DFT results

Task: estimate the r²SCAN+rVV10 result for the (001) surface of tolovkite (IrSbS) (P213) (12.1 Å film).
Answer: E_vac − E_CBM 4.6 eV

Q: What does DFT-r2SCAN give for monoclinic In2BiSe (C2/m)?
A: The bulk modulus B0 is 52 GPa.

Task: estimate the DFT-HSE06 result for Cd substituting for Cu in YCu2Zn3 (P6/mmm) (1 in 12).
Answer: substitution energy E_sub 0.4 eV

Task: estimate the DFT-HSE06 result for the S(O) defect (next to 2 Bi and 1 In) in orthorhombic InBiO4 (Cmmm) (on 1 of 16 sublattice sites) (remark: doubtful: the cell isn't fully relaxed).
Answer: substitution energy E_sub 2.8 eV

Q: What does TM give for cubic Y6Al2O (Fm-3m)?
A: The near-Fermi-level density of states (DOS, window half-width ≈ 0.4 eV) is 0.895 states/eV per atom.

Task: estimate the DFT-r2SCAN result for tetragonal Au7AgGa2Sb2 (I4/mmm).
Answer: near-Fermi-level density of states (DOS, window half-width ≈ 0.4 eV) 0.379 states/eV per atom

Q: What does TM give for a (10-10)-oriented film of MgCd3Zn2S6 (t_film ≈ 12 Å, surface ∥ parent {11-20}_hex, Te replacing the outermost S)?
A: The E_vac − E_CBM is 3.7 eV.

Q: What does SevenNet-l3i5 (machine-learned potential) give for Li substituting for Na (next to 4 F and 2 H) in Na4HF3 (Pm-3m) (1 in 16)?
A: The substitution energy E_sub is -0.2 eV.